{"compound": "model 028278 of the silicon (001) surface with an extra 1 Cl, 1 P and 4 H", "method": "PBEsol", "energy relative to the initial configuration [eV]": -2.79}